Computed values

Calculations on gaseous In(CH2Ph)Cl2 (name: (benzyl)dichloroindium) with G0W0@ωB97X-D3(BJ)//ωB97X-D3(BJ) (remark: not checked against measurements) yield an IE of occupied level 2, numbered from the top with degenerate levels merged of 9.6 eV, an IE of occupied level 3, numbered from the top with degenerate levels merged of 11.1 eV, an IE of occupied level 4, numbered from the top with degenerate levels merged of 11.3 eV, an IE of occupied level 5, numbered from the top with degenerate levels merged of 11.7 eV, an IE of occupied level 6, numbered from the top with degenerate levels merged of 11.9 eV and an IE of occupied level 7, numbered from the top with degenerate levels merged of 12.2 eV.
With DD-r2SCAN + one-dimensional multiphonon theory with HSE06 coupling, we obtain for B substituting for Mg in MgO (total magnetic moment 0 μB for q = +1 and 1 μB for q = 0) (remark: from an extrapolated curve; near or past the s-wave limit, so it only shows fast capture; such values missed their lab check badly, and real capture can be far faster) a direct multiphonon electron capture cross-section at 300 K, charge state +1 of 2e-12 cm².
Calculations on a freestanding nanowire (growth direction [100], diameter 1.34 nm) of Os₂Al₃ [I4/mmm, No. 139] (32 atoms/cell, cell formula Al₁₉Os₁₃) with r2SCAN (remark: magnetic here, unlike the bulk, perhaps spuriously) yield an average relaxation-induced bond strain with respect to the ideal as-cut geometry of -1.0 % and a max. NW cross-sectional width (nucleus to nucleus) of 12.7 Å.
Calculations on Ar trapped at a vacancy of Ir in IrSi [Pnma] (Ar next to 1 Ir and 5 Si, host Si displaced off the lattice sites) with r2SCAN yield a shortest Ar-Ir interatomic distance of 2.29 Å, a shortest Ar-Si interatomic distance of 2.60 Å, an Ar offset from the closest perfect-lattice Ir position (a vacancy) of 1.03 Å and a d(Ar–nearest vacant Si site) of 1.5 Å.
With PBE0-D3(BJ)/SMD//B3LYP-D4, we obtain for aqueous W-O scission with OH⁻ as the etching species (WO₂(OH)-OWO₂OH cluster for WO₃) (2 more waters included explicitly, 1 mol dm⁻³ etchant, proceeds by hydrolysis) (remark: this method missed its lab check; rough, as its top isn't a saddle; the metal has fewer neighbors than in many solids, so may react far more easily than its film; the metal may hold too few waters; ωB97M-V's barriers on metals are below measured ones; forms with a further bridge, which can be much lower, were left out) an activation free energy at 25 °C (largest rise from the reactants or any earlier minimum) of 28.8 kJ mol⁻¹ and a log10 k (Eyring, per bond, k in s⁻¹, 25 °C, 1 M etchant) of 7.8.
With r2SCAN ΔSCF on r2SCAN+rVV10 geometries, we obtain for a surface Ga atom (bonded to 3 N, and to O of the adsorbate; level with the adsorbate-free surface's top heavy atom) beside intact adsorbed O2 on bare GaN(10-10) (coverage 1.01 per nm²) (remark: its lab check passed, but had no case like this) a Ga 2p3/2 core-level shift with respect to the substrate line of 0.48 eV, a Ga 2p3/2 XPS shift due to initial-state effects, measured from the substrate's own peak of 0.11 eV and a final-state (screening) contribution to the Ga 2p3/2 binding energy shift from the substrate line of 0.37 eV.
Calculations on the gas-phase reaction Mo(N(CH3)2)4 + C6H5OH → Mo(OC6H5)(N(CH3)2)3 + HN(CH3)2 (second reactant: a molecular model of a phenolic hydroxyl; surface modeled: an oxidised carbon mask, or a resist) with PBE0-D3(BJ)//ωB97X-D3(BJ) (remark: not checked against measurements) yield an enthalpy of activation at 298 K (singlet pathway, from separated reactants) of -17.1 kJ mol⁻¹.
Calculations on Hf substituted for one Mo atom 4.6 Å beneath the Mo/Si-terminated tetragonal MoSi₂(110) surface with r2SCAN+rVV10 on rescaled rev-vdW-DF2 geometries (remark: the same calculation in rev-vdW-DF2 missed its lab check on pure metals) yield a Hf_Mo defect formation energy with chemical potentials from solid Hf and solid Mo of 1.16 eV.
Calculations on HBr-adsorbed rutile GeO₂(110) (surface density 2.8 HBr nm⁻², no preadsorbed species) (simulation cell with a 1.07 nm² cross-section parallel to the surface) with RPBE//r2SCAN+rVV10 (remark: sensitive to the slab's thickness) yield a change in the vacuum level from the unmodified surface, with potentials aligned deep in the slab of -0.23 eV.
With ωB97M-V/SMD//B3LYP-D4, we obtain for TS2 for the aqueous HO₂⁻ oxidation of the Si-Si bond in the Si(OH)₃-Si(SiH₃)₃ silicon cluster (3 further explicit waters, etchant at 1 mol/L, multistep oxidation; at this point: Si-O forms, Si-Si breaks, O-O breaks and H transfer) a Wiberg bond order between the central Si and the leaving Si of 0.55, an intrinsic atomic orbital partial charge on the central silicon atom of 1.68 e and an IAO charge q(Si) of the leaving atom of -0.26 e.
Calculations on Cl substituting for O in alpha-Al₂O₃ [R-3c, No. 167] (total magnetic moment 1 μB for q = 0 and 0 μB for q = -1) with HISS (remark: one charge is never the lowest (negative U); such values missed their lab check) yield an emission bandwidth at 0 K for hole capture by a center of charge -1 of 0.86 eV.
With PBEsol, we obtain for 4-atom Zn cluster on the unpassivated (001) surface of β-Mo₂N-type tetragonal W₂N (unreacted with the surface) (remark: the same calculation in r2SCAN+rVV10 missed its lab check; the surface is metastable, as it has a lower form) a flat-lying to heaped or upright conversion energy of 1.65 eV.
With r2SCAN, we obtain for a Zn atom (bonded to 4 O at 1.90 to 2.05 Å) (the lower in coupling of 2 such) in amorphous In-Zn mixed oxide with a molar In-to-Zn ratio of 1:3 (quenched structure 6, no defects) (remark: such values missed their lab check; a learned potential made the glass) an electric quadrupole interaction constant C_Q(⁶⁷Zn) of 17.1 MHz and a quadrupole asymmetry parameter η of 0.19.
Calculations on a Ga vacancy near the interface of Al2O3 on As-terminated In0.5Ga0.5As(001) (8.4 Å into the In0.5Ga0.5As from interface 2, the lower As-terminated (001) face of In0.5Ga0.5As against Al2O3, at a site bonded to 4 As) with HSE06 (remark: one site in one model) yield a total spin moment in charge state -3 of 0.00 Bohr magnetons and a minimum As–As distance across the vacancy (q = -3) of 3.53 Å.
Calculations on the reaction HF(g) → F(surface) + 1/2 H2(g) on initially bare Si(100), with buckled dimers (p(2×2)), after adsorbing 13.5 F per nm² (1.18 nm² cell) with RPBE//r2SCAN+rVV10 (remark: r2SCAN+rVV10 missed its lab check on metals; a rebuilt layer, which a real surface needn't reach) yield a cumulative average reaction energy up to this coverage, starting from zero of -1.35 eV.
With HSE06-D3(BJ)//r2SCAN+rVV10, we obtain for the reaction O-GaEt2* + N2O → O-GaEt(OEt)* + N2 (oxidant's insertion; following O-H* + GaEt3 → O-GaEt2* + C2H6; the grafted Ga is bonded to one O and one OH of the surface) on β-phase Ga₂O₃(010) surface after hydroxylation, with areal densities of 5.8 nm⁻² for terminal OH and 5.8 nm⁻² for bridging OH (cell cross-section 1.37 nm² parallel to the surface) (remark: not checked against measurements) a reactant adsorption energy (negative if bound) of -0.31 eV, an E(separated products) − E(separated reactants) of -3.27 eV, an energy change from the separated reactants to the separated products, at the energetically preferred site found of -3.70 eV, a reaction energy excluding product desorption (separated reactants to adsorbed products) of -3.47 eV and a product desorption energy of 0.20 eV.